DFT results

At the LDA+SOC level, a (001)-oriented bcc indium surface (film thickness 5.6 Å) shows a DOS within ~0.2 eV of E_F of 0.610 states/eV per atom.